Simulation summary

| Formula | Space group | Method | Density [g/cm³] | Mean distance to the nearest neighbour [Å] | Lattice constant a [Å] | Lattice constant c [Å] | Mean distance from the P site to its 4 nearest neighbours [Å] |
|---|---|---|---|---|---|---|---|
| GaYP₂ (gallium yttrium phosphide) | P3m1, #156 | DFT (PBE) | 3.505 | 2.480 | 4.141 | 7.037 | 2.576 |